DFT results

At the PET-OMat-S (machine-learned potential) level, the (112̄0) surface plane of GeSiCSn (P3m1, #156) (7.4 Å film) shows a surface energy per unit area of 0.79 J m⁻².